Calculations on SnCoCl₅F (#1) (pressurized to 2 GPa) with r2SCAN+rVV10 yield a cell volume per atom of 20.0 Å³/atom. Calculations on HfRb₂Br₄I₂ (#12) with r2SCAN yield a cell volume per atom of 38.2 Å³/atom. With PET-OMAD-S (machine-learned potential), we obtain for K₂Sb₂STe₂Se (#1) a cell volume per atom of 34.3 Å³/atom. Calculations on Sn₄SSe₂Te (#65) with LDA yield a cell volume per atom of 26.6 Å³/atom. With WC, we obtain for AlCu₂Ca (#194) a cell volume per atom of 18.7 Å³/atom. With rVV10, we obtain for GeBiTe₃ (#148) (uniaxially strained by +1.5% along [11̄00]) a cell volume per atom of 34.9 Å³/atom. Calculations on In₅Cd (#123) with r2SCAN yield a cell volume per atom of 25.5 Å³/atom. Calculations on Hf2Ti3Pt (R-3m) with HSEsol yield a cell volume per atom of 17.9 Å³/atom.